First-principles data

Al7P6Sb (space group Cm, #8), under uniaxial strain of +1.5% in the [010] direction, other dimensions fixed by r2SCAN meta-GGA => mean nearest-neighbour (NN) spacing 2.393 angstrom, minimum first-shell coordination distance d_min of P 2.361 angstrom, longest center-to-vertex distance in the P coordination polyhedron 2.411 angstrom
C10H4N2S2 (space group P21/c, #14), biaxially strained by +3% in the (010) plane, cell otherwise fixed by r²SCAN+D3(BJ) => mean nearest-neighbour (NN) spacing 1.238 angstrom, minimum first-shell coordination distance d_min of S 1.708 angstrom, longest center-to-vertex distance in the S coordination polyhedron 1.729 angstrom
ordered HgSe0.125Te0.875 (space group Fmm2, #42), in the unit cell of Cd8SeTe7 by r2SCAN meta-GGA => mean nearest-neighbour (NN) spacing 2.788 angstrom, ⟨d⟩ from the Hg site to its 4 NNs 2.817 angstrom
Ca2MgNi4Al3 (space group P-4m2, #115), under uniaxial strain of +1.6% in the [001] direction, other dimensions fixed by r2SCAN meta-GGA => mean nearest-neighbour (NN) spacing 2.568 angstrom, minimum first-shell coordination distance d_min of Ni 2.383 angstrom, longest center-to-vertex distance in the Ni coordination polyhedron 2.519 angstrom
WRu (space group Pm-3m, #221), in the unit cell of TiRu by r2SCAN meta-GGA => mean nearest-neighbour (NN) spacing 2.655 angstrom, ⟨d⟩ from the W site to its 8 NNs 2.655 angstrom
PbCdSeTe (space group P-4m2), on the lattice of HgCdSeTe by r2SCAN meta-GGA => mean nearest-neighbour (NN) spacing 2.684 angstrom, ⟨d⟩ from the Pb site to its 4 NNs 2.892 angstrom
Mn2Pd5Si (space group Pbam), on the lattice of Mn2Ni5Si by r2SCAN meta-GGA => mean nearest-neighbour (NN) spacing 2.384 angstrom, ⟨d⟩ from the Pd site to its 12 NNs 2.542 angstrom
AgLi2LaBi2 (space group P-3m1, #164), in the unit cell of NaLi2LaBi2 by DFT (PBEsol) => mean nearest-neighbour (NN) spacing 2.987 angstrom, ⟨d⟩ from the Ag site to its 14 NNs 3.247 angstrom
In6AlGaAs8 (space group Amm2), on the lattice of In6AlGaSb8 by r2SCAN meta-GGA => mean nearest-neighbour (NN) spacing 2.731 angstrom, ⟨d⟩ from the As site to its 4 NNs 2.797 angstrom
CdZnSSe (space group R3m), +3.38% shear strain between [1-100] and [0001] by r2SCAN meta-GGA => mean nearest-neighbour (NN) spacing 2.437 angstrom, minimum first-shell coordination distance d_min of S 2.322 angstrom, longest center-to-vertex distance in the S coordination polyhedron 2.524 angstrom
CsHSb2MoO9 (space group P21/c, #14), in the unit cell of CsHP2MoO9 by r2SCAN meta-GGA => mean nearest-neighbour (NN) spacing 1.783 angstrom, ⟨d⟩ from the Sb site to its 4 NNs 1.931 angstrom
CrMoIr2 (space group P2/m, #10), in the unit cell of CrFeIr2 by DFT (PBEsol) => mean nearest-neighbour (NN) spacing 2.507 angstrom, ⟨d⟩ from the Mo site to its 12 NNs 2.618 angstrom
SnMoS4 (space group Pmma, #51), biaxially strained by +1.6% in the (010) plane, cell otherwise fixed by rev-vdW-DF2 => mean nearest-neighbour (NN) spacing 2.455 angstrom, minimum first-shell coordination distance d_min of S 2.368 angstrom, longest center-to-vertex distance in the S coordination polyhedron 2.732 angstrom
MnV4Co2Pd (space group I4/mmm), on the lattice of MnFe4Co2Pd by DFT (PBEsol) => mean nearest-neighbour (NN) spacing 2.482 angstrom, ⟨d⟩ from the V site to its 8 NNs 2.482 angstrom
Hf3IrPdIn3 (space group P-6, #174), biaxially strained by +2% in the (11-20) plane, cell otherwise fixed by r2SCAN meta-GGA => mean nearest-neighbour (NN) spacing 2.818 angstrom, minimum first-shell coordination distance d_min of Ir 2.730 angstrom, longest center-to-vertex distance in the Ir coordination polyhedron 3.380 angstrom
Ni3Fe (space group I4/mmm), on the lattice of Ni3Al by r2SCAN meta-GGA => mean nearest-neighbour (NN) spacing 2.468 angstrom, ⟨d⟩ from the Fe site to its 12 NNs 2.499 angstrom
SrCuSb2 (space group P4/nmm, #129), in the unit cell of CaCuSb2 by r2SCAN meta-GGA => mean nearest-neighbour (NN) spacing 2.882 angstrom, ⟨d⟩ from the Sr site to its 12 NNs 3.318 angstrom
K2Al2Se3S (space group Pm), on the lattice of Rb2Al2Se3S by DFT (PBEsol) => mean nearest-neighbour (NN) spacing 2.581 angstrom, ⟨d⟩ from the K site to its 12 NNs 3.828 angstrom
Fe2Pd3Ni3 (space group Pmmm, #47), biaxially strained by -3% in the (001) plane, cell otherwise fixed by DFT (PBEsol) => mean nearest-neighbour (NN) spacing 2.500 angstrom, minimum first-shell coordination distance d_min of Fe 2.488 angstrom, longest center-to-vertex distance in the Fe coordination polyhedron 2.626 angstrom
Ni3Co3Ga2 (space group Pmmm), +3.6% biaxial strain in the (001) plane, other dimensions held by DFT (PBEsol) => mean nearest-neighbour (NN) spacing 2.503 angstrom, minimum first-shell coordination distance d_min of Ga 2.504 angstrom, longest center-to-vertex distance in the Ga coordination polyhedron 2.592 angstrom
Ti3Ni2In3 (space group P-62m), on the lattice of Ti3Rh2In3 by r2SCAN meta-GGA => mean nearest-neighbour (NN) spacing 2.729 angstrom, ⟨d⟩ from the Ni site to its 11 NNs 2.785 angstrom
Au2Pd4Sn3 (space group P-1, #2), in the unit cell of Au2Ag4Sn3 by DFT (PBEsol) => mean nearest-neighbour (NN) spacing 2.773 angstrom, average distance from the Pd site to its first coordination shell 2.986 angstrom
Hf2NbSi2Ge (space group Cmmm, #65), in the unit cell of Hf2VSi2Ge by r2SCAN meta-GGA => mean nearest-neighbour (NN) spacing 2.624 angstrom, ⟨d⟩ from the Nb site to its 12 NNs 2.834 angstrom
TiNi3Si2 (space group P-6m2), on the lattice of VNi3Si2 by r2SCAN meta-GGA => mean nearest-neighbour (NN) spacing 2.361 angstrom, ⟨d⟩ from the Ti site to its 11 NNs 2.517 angstrom
CaNi2O3 (space group Pmmn, #59), in the unit cell of CaCu2O3 by r2SCAN meta-GGA => mean nearest-neighbour (NN) spacing 1.911 angstrom, ⟨d⟩ from the Ni site to its 4 NNs 1.937 angstrom
Fe3CoNi8 (space group Cmmm, #65), biaxially strained by +1.5% in the (001) plane, cell otherwise fixed by DFT (PBEsol) => mean nearest-neighbour (NN) spacing 2.481 angstrom, minimum first-shell coordination distance d_min of Fe 2.475 angstrom, longest center-to-vertex distance in the Fe coordination polyhedron 2.500 angstrom
AuPTe (space group Cm), +2.4% uniaxial strain along [010], other dimensions held by DFT (PBEsol) => mean nearest-neighbour (NN) spacing 2.498 angstrom, minimum first-shell coordination distance d_min of Au 2.474 angstrom, longest center-to-vertex distance in the Au coordination polyhedron 3.140 angstrom
InGaO3 (space group P61, #169), under uniaxial strain of -3% in the [0001] direction, other dimensions fixed by HSE06 hybrid DFT => mean nearest-neighbour (NN) spacing 1.875 angstrom, minimum first-shell coordination distance d_min of O 1.817 angstrom, longest center-to-vertex distance in the O coordination polyhedron 1.882 angstrom
TiMo2S6 (space group Cm, #8), biaxially strained by +2% in the (100) plane, cell otherwise fixed by r²SCAN+D3(BJ) => mean nearest-neighbour (NN) spacing 2.408 angstrom, minimum first-shell coordination distance d_min of Mo 2.382 angstrom, longest center-to-vertex distance in the Mo coordination polyhedron 2.443 angstrom
FeCoPI, nanosheet, biaxial in-plane strain ε = +2% by r2SCAN meta-GGA => mean nearest-neighbour (NN) spacing 2.240 angstrom, distance between the outermost atomic planes 2.604 angstrom
SrGeF (space group R-3m, #166), +4.5% shear deformation between [1-100] and [11-20] by HSE06 hybrid DFT => mean nearest-neighbour (NN) spacing 2.508 angstrom, minimum first-shell coordination distance d_min of Sr 2.497 angstrom, longest center-to-vertex distance in the Sr coordination polyhedron 2.548 angstrom
Ru3Ge (space group P63/mmc, #194), in the unit cell of Fe3Ge by r2SCAN meta-GGA => mean nearest-neighbour (NN) spacing 2.561 angstrom, ⟨d⟩ from the Ru site to its 12 NNs 2.590 angstrom